Within r2SCAN, a free-standing 1.12 nm thick (100) film of PtSi (Pnma) (16 atomic layers, both faces Si-terminated and cut 0.96 Å above the next Pt layer, 300 K, current along [001]) (remark: not checked against measurements) is found to have a ballistic conductance per width of 3.30 G₀/nm, a ballistic conductance per cross-sectional area of 0.228 ×10¹⁵ S/m², a ratio to the bulk's ballistic conductance per area of 0.582 and a ratio to the bulk's conductivity (at the same constant relaxation time) of 0.382. An unsupported (111) film with a thickness of 2.28 nm, made of Mo (Im-3m) (25-layer slab at 300 K, current in the [1-21] direction) was studied in RPBE on rescaled r2SCAN geometries (remark: not checked against measurements), where its ballistic conductance per width equals 14.3 G₀/nm, its ballistic conductance per cross-sectional area equals 0.485 ×10¹⁵ S/m², its ratio to the bulk's ballistic conductance per area equals 0.401 and its ratio to the bulk's conductivity (at the same constant relaxation time) equals 0.170. Within PBEsol on rescaled r2SCAN geometries, a free-standing 0.5 nm thick (100) film of Ta (Im-3m) (3 atomic layers, 300 K, current along [011]) (remark: not checked against measurements) is found to have a ballistic conductance per width (Fermi level shifted by -0.2 eV) of 8.42 G₀/nm, a ballistic conductance per width (Fermi level shifted by -0.1 eV) of 7.99 G₀/nm, a ballistic conductance per width (Fermi level shifted by +0.1 eV) of 5.91 G₀/nm and a ballistic conductance per width (Fermi level shifted by +0.2 eV) of 4.52 G₀/nm. A free-standing 1.2 nm thick (110) film of TiN (Fm-3m) (8 atomic layers, 300 K, current along [001]) was studied in RPBE on rescaled r2SCAN geometries (remark: not checked against measurements), where its ballistic conductance per width (Fermi level shifted by -0.2 eV) equals 13.4 G₀/nm, its ballistic conductance per width (Fermi level shifted by -0.1 eV) equals 14.7 G₀/nm, its ballistic conductance per width (Fermi level shifted by +0.1 eV) equals 16.0 G₀/nm and its ballistic conductance per width (Fermi level shifted by +0.2 eV) equals 16.6 G₀/nm. Within PBEsol + non-self-consistent spin-orbit coupling on rescaled r2SCAN geometries, a free-standing 0.41 nm thick (11-20) film of Os (P63/mmc) (3 atomic layers, 300 K, current along [0001]) (remark: not checked against measurements; functionals differ widely on its moments) is found to have a ballistic conductance per width of 7.24 G₀/nm, a ballistic conductance per cross-sectional area of 1.37 ×10¹⁵ S/m², a ratio to the bulk's ballistic conductance per area of 0.982 and a ratio to the bulk's conductivity (at the same constant relaxation time) of 0.382. An unsupported (110) film with a thickness of 0.67 nm, made of W (Im-3m) (3 atomic layers thick, top surface covered by an ordered nitrogen overlayer at 7 atoms nm⁻², T = 300 K, current ∥ [001]) was studied in RPBE on rescaled r2SCAN geometries (remark: not checked against measurements), where its ballistic conductance per width equals 8.30 G₀/nm, its ballistic conductance per cross-sectional area equals 0.948 ×10¹⁵ S/m², its ratio to the bulk's ballistic conductance per area equals 1.05, its ratio to the bulk's conductivity (at the same constant relaxation time) equals 0.693 and its ratio to the clean film's ballistic conductance (along the same crystal direction) equals 0.725. Within PBEsol on rescaled r2SCAN geometries, an unsupported (110) film with a thickness of 0.68 nm, made of MoSi2 (I4/mmm) (3 atomic layers thick, top surface covered by an ordered oxygen overlayer at 5.6 atoms nm⁻², T = 300 K, current ∥ [1-1-1]) (remark: not checked against measurements) is found to have a ballistic conductance per width (Fermi level shifted by -0.2 eV) of 4.29 G₀/nm, a ballistic conductance per width (Fermi level shifted by -0.1 eV) of 3.44 G₀/nm, a ballistic conductance per width (Fermi level shifted by +0.1 eV) of 3.83 G₀/nm and a ballistic conductance per width (Fermi level shifted by +0.2 eV) of 4.28 G₀/nm. Within r2SCAN, an unsupported (0001) film with a thickness of 0.42 nm, made of VSi2 (P6222) (2-layer slab at 300 K, current in the [10-10] direction) (remark: not checked against measurements; magnetic here, unlike the bulk, perhaps spuriously) is found to have a ballistic conductance per width of 1.04 G₀/nm, a ballistic conductance per cross-sectional area of 0.191 ×10¹⁵ S/m², a ratio to the bulk's ballistic conductance per area of 0.475, a ratio to the bulk's conductivity (at the same constant relaxation time) of 0.843 and a share of the ballistic conductance in the better-conducting spin channel of 50 %.